Simulation summary

crystal; symmetry; case; functional; remark; substitution energy E_sub [eV]
monoclinic TaWSi₄; C2/m, monoclinic; Ge on the Si site (Ge_Si) (next to 5 Si, 4 Ta and 1 W), 1 out of 24; PET-OMAD-S (machine-learned potential); -; 0.56
tetragonal Ba₂MgZn₃Si₄; P4̄m2, tetragonal; La on the Ba site (La_Ba), 1 out of 8; HSE06; -; -1.12
trigonal Pd₂Ge; P31m, trigonal; Pb on the Ge site (Pb_Ge) (site 1 of 2), 1 out of 9; OFR2; doubtful: it includes the strain energy of another functional's geometry; 1.62
tetragonal Ca₂Ag₅Zn₂; P4/mmm, tetragonal; Cd on the Zn site (Cd_Zn), 1 out of 8; HSE06; -; 0.07
orthorhombic HHgOF; P2₁2₁2₁, orthorhombic; Sb on the Hg site (Sb_Hg), 1 out of 8; r²SCAN+rVV10; -; -1.29
monoclinic ordered Hf₀.₆Ti₀.₄C; C2/m, monoclinic; Nb on the Ti site (Nb_Ti), 1 out of 6; r2SCAN; -; 0.13
tetragonal MgCdHg₂Se₄; I4̄2m, tetragonal; Ga on the Cd site (Ga_Cd), 1 out of 4; r2SCAN; -; 0.78
tetragonal PdCuZnAl; P4mm, tetragonal; In on the Zn site (In_Zn), 1 out of 8; r2SCAN; doubtful; 0.43
CsCl-type VRu; -; Lu on the vanadium site (Lu_V), 1 out of 16; LDA; doubtful: it includes the strain energy of another functional's geometry; 0.04
monoclinic ordered Cd₀.₆Hg₀.₄Te; Cm, monoclinic; Sb on the Te site (Sb_Te) (site 2 of 5), 1 out of 15; PBEsol; doubtful; 1.23
tetragonal Au₅Zn₄Al; P4/mmm, tetragonal; Ni on the Zn site (Ni_Zn) (next to 1 Al, 8 Au and 5 Zn), 1 out of 16; r2SCAN; -; 0.20
tetragonal Hf₂NbCN₂; I4mm, tetragonal; Ta on the Hf site (Ta_Hf) (next to 4 C and 2 N), 1 out of 10; PET-OMat-S (machine-learned potential); -; 0.85